DFT results

a single Cu adatom on Cu(111) with Sb in a quarter of its top layer | RPBE (remark: the same calculation in r2SCAN+rVV10 missed its lab check on metal adatoms; the added element's arrangement is assumed) | E_ads (vs. isolated atom, negative = bound) -1.935 eV